First-principles data

* monoclinic hafnium(IV) oxide in P2_1/c, Sn incorporated on the Hf sublattice complexed with Nb incorporated on the Hf sublattice, charge 0, spin 1/2, about C1 symmetry, nucleus: Hf with 7 O at 2.05 to 2.26 Å, 4.04 Å from the atom with the most spin: PBEsol on HSE06 geometries (remark: hardly checked against measurements for such a metal; the isotropic part lacks core polarization) A_iso(¹⁷⁷Hf) 6.39 MHz, ¹⁷⁷Hf anisotropic hyperfine parameter b (A∥ = a + 2b) 0.65 MHz